r2SCAN with semicore states run on amorphous InGaZnO4, Ga atom (bonded to 4 O at 1.84 to 1.90 Å), non-defective cell, melt-quench realization 4 (remark: such values missed their lab check; a learned potential made the glass) finished: quadrupole coupling C_Q of ⁷¹Ga = -21.3 MHz